Calculated properties

initially bare 4H-SiC(11-20), after adsorbing 14.9 Cl per nm², removal of one surface atom as SiCl4(g), 1.07 nm² cell | RPBE//r2SCAN+rVV10 (remark: not checked against measurements; a rebuilt layer, which a real surface needn't reach; an upper bound) | minimum removal energy over the sites sampled, any ligands coming from the surface: -0.96 eV
Ge(111) with one H bonded to every outermost Ge atom, etch step (*Ge)GeF3 + F(g) → *Ge• + GeF4(g) (F• breaking the last Ge-Ge back bond; once the site has reacted with 2 HF), 1.25 nm² cell | HSE06-D3(BJ)//r2SCAN+rVV10 (remark: this method missed its lab check on barriers; its electronic state is in doubt; no saddle was found; semilocal DFT tends to lower or remove radicals' barriers) | largest cumulative energy rise from any state to a later one on the reaction and desorption pathway: 0.32 eV
third transition state in the aqueous cleavage of the Si-N bond of Si(NHSiH3)(NH2)2-NHSiH3 (a cluster model of silicon nitride) by H3PO4 with H3O⁺, 3 further explicit waters, etchant at 1 mol/L, its parts already together, associative path; at this point: H transfer | ωB97M-V/SMD//B3LYP-D4 | Wiberg bond index (WBI) for the Si-N bond to the departing group: 0.43 | IAO atomic charge at the Si centre: 1.75 e | IAO charge q(N) of the leaving atom: -0.92 e
amorphous Ru50Ti50 | r²SCAN (remark: not checked against measurements; a learned potential made the glass) | density: 8.17 g/cm³ | rough bulk modulus: 200 GPa
Si dangling bond with three Si back-bonds in the near-interface region of Si(001) covered by HfSiO$_{4}$, 0.5 Å into the Si from interface 2, the lower (001) face of Si against HfSiO4, total charge 0, reaction: Si• + H2O → Si-OH + H | r2SCAN+rVV10 + transition-state theory with a kT/h prefactor (remark: one path at one site in one model; the released atom ends up bonded, not free; an end point may not be fully relaxed; more than one step, with one saddle converged; the path dips below its start; not checked against measurements) | log10 of the zero-point-energy-corrected forward reaction frequency in Hz (s⁻¹) at 125 °C: 5.5 | log10 of the zero-point-energy-corrected forward reaction frequency in Hz (s⁻¹) at 400 °C: 8.8
cleavage of MoCl$_{5}$* into MoCl$_{4}$* + Cl* on a tetragonal MoSi$_{2}$(112) slab terminated by Si and pre-covered by 6.5 CH$_{3}$ per nm², 1.24 nm² cell | harmonic transition-state theory on r2SCAN+rVV10//rev-vdW-DF2 (remark: the same calculation in rev-vdW-DF2 missed its lab check on clean surfaces' barriers; the layer has a lower arrangement that the search missed; the surface itself rearranges; may include a further rebuilding of the surface; any barrier to entering the layer is left out; may be too fast, as any rise to the separated fragments isn't counted) | log10 of the unblocked reaction probability per gas-surface encounter at 300 °C (no blocking by the layer): 0.0
gas-phase dissociative ionization e⁻ + CrCp(OH) → Cr(OH) + Cp⁺ + 2 e⁻ | PBE0-D3(BJ)//ωB97X-D3(BJ) (remark: not checked against measurements) | E$_{th}$ (thermochemical, 0 K): 11.42 eV
gas-phase reaction Ru(C2H5)Cp(CO)2 + Si(CH3)(OSiH3)3 → Ru(C2H5)(CH3)(CO)2 + Si(OSiH3)3(cyclo[CHCHCHCHCH]), second reactant: a molecular model of a methyl; surface modeled: a low-k organosilicate | transition-state theory with Eckart tunneling on ωB97M-V//ωB97X-D3(BJ) (remark: not checked against measurements; another of the model's groups binds in the highest saddle, which may lie too low; part of the path wasn't followed, so the barrier may be higher) | common logarithm of the high-pressure limiting rate coefficient in cm³ molecule⁻¹ s⁻¹ at 100 °C: -53.7 | common logarithm of the high-pressure limiting rate coefficient in cm³ molecule⁻¹ s⁻¹ at 200 °C: -46.0 | common logarithm of the high-pressure limiting rate coefficient in cm³ molecule⁻¹ s⁻¹ at 300 °C: -41.0 | common logarithm of the high-pressure limiting rate coefficient in cm³ molecule⁻¹ s⁻¹ at 400 °C: -37.4